Calculated properties

Task: estimate the r2SCAN+rVV10 result for the reaction PH2(tBu) → PH(tBu)* + H* (opening one of the surface's Si-Si bonds; PH2(tBu) = (tert-butyl)phosphine) on Si(100)-2×1:Cl, with a single Cl on every dimer atom (surface cell area 1.18 nm²).
Answer: length of the new P-Si bond in the product 2.29 Å and length of the new H-Si bond in the product 1.51 Å